At the DFT (r2SCAN) level, BeBaP2O7 (C2) shows a formation energy from the elements of -2.82 eV per atom.